A Zn atom (bonded to 3 O; to 4 O without the defect; 1.93 Å from the defect) at an O vacancy (charge 0; the missing O was bonded to 2 Ga and 2 Zn; nearest metals Ga at 1.5 Å, Zn at 1.8 Å, Zn at 1.9 Å, Ga at 2.4 Å and Zn at 3.5 Å) in amorphous InGaZnO4 (cooled at 3 K/ps) was studied in r2SCAN (remark: such values missed their lab check; a learned potential made the glass), where its C_Q (e²qQ/h) of ⁶⁷Zn equals 23.8 MHz and its quadrupolar asymmetry parameter ηQ equals 0.49.